Simulation summary

## pyrite-type SnO2 [Pa-3]
r²SCAN+rVV10 results
net magnetization: 0.00 μB/atom

## TlIn2I3 [P-3m1], (21-32) facet
r²SCAN+rVV10 results
ionization potential (IP): 5.40 eV

## V3Ir2Pt [P4/mmm]
DFT-r2SCAN results
net magnetization: 0.00 μB/atom

## Ti3Ta4W12Ru4Os4Sn3 [Cmmm]
DFT-r2SCAN results
mass per unit volume: 16.04 g cm⁻³
decomposition energy (negative if stable): 41 meV atom⁻¹
cohesive energy per atom: 7.25 eV per atom
electronic density of states at the Fermi level N(EF): 0.23 per eV per atom

## YAgMgTe3 [R3m]
DFT-HSE06 results
calculated minimum direct band gap: 2.49 eV

## CuPd3O4 [Cmmm]
Boltzmann equation in r²SCAN+rVV10 results
remark: without scattering by electrons or spins
κL,max/κL,min at 300 K (r2SCAN, BTE): 1.31
lattice thermal conductivity along the least conductive direction at 300 K (BTE, r2SCAN): 54.26 W/(m K)
mean phonon thermal conductivity κph at 300 K calculated using r2SCAN with van der Waals corrections: 62.7 W/(m K)

## VWTc2 [Fm-3m]
DFT-PBEsol results
modulus of elasticity in shear: 135 GPa
Young's modulus: 352 GPa

## LiC5 [C2/m]
DFT-r2SCAN results
net magnetization: 0.00 μB/atom

## LiMgO [P-3m1], (10-10) facet
DFT-r2SCAN results
surface formation energy: 0.67 J/m²

## Ba4In6O13 [Iba2], (010) facet
DFT-r2SCAN results
surface formation energy: 1.09 J/m²

## PHF4 [P2_1/c]
r²SCAN, of the electrons alone, at long wavelengths results
refractive index n: 1.382
birefringence magnitude: 0.017

## Ga8As7P [F-43m]
DFT-r2SCAN results
K0: 74 GPa